Formula; Space group; Case; Theory; Formation energy from the elements [eV atom⁻¹]
Ti3Fe3BeSi2; P-62m; -; r2SCAN; -0.50
TiRu2O6; C2/m; no spin; r2SCAN; -1.78
GdIn2O4; P21/m; -; r2SCAN; -2.38
BaCuO2; P42/mmc; -; r2SCAN+U; -1.88
Cu2FeMg; Cm; -; r2SCAN; -0.05
CaLa2MoO6; P21/c; -; r2SCAN; -3.15
AuPTi; Pm; -; r2SCAN+rVV10; -0.84
B3K2Na3; P4/mmm; -; r2SCAN; 0.01
alpha-NaMnO2; C2/m; -; r2SCAN+U; -2.05
Cr2F15LiRe2; C2/c; -; r2SCAN+U; -2.67
CdF2O2Te; P2/c; -; r2SCAN; -1.73
Ag2CaHfO4; P2; -; r2SCAN; -2.32
Sr3BiO5; P1; -; r2SCAN; -2.39
Cu3Hf2Nb2; P6/mmm; spin-restricted; r2SCAN; -0.09
PtAlNbO6; P21212; -; r2SCAN; -2.25
Se5Sn3; Pm; -; r2SCAN+rVV10; -0.44